Calculations on RhHgF6 (R-3) with HSE06 yield a highest spin magnetic moment among all atomic sites of 0.797 μB.
With r2SCAN, we obtain for HfMo3C2N2 (P-3m1) an average volume per atom of 10.7 Å³/atom.